Computed values

Sr2Ir2Si2B [C2/m] / r²SCAN / main component V$_{zz}$ of the EFG tensor at B: -2.75 ×10²¹ V/m² / η$_{Q}$(B): 0.16 / B NQCC (absolute value): 2.70 MHz / highest B NQR frequency: 1.35 MHz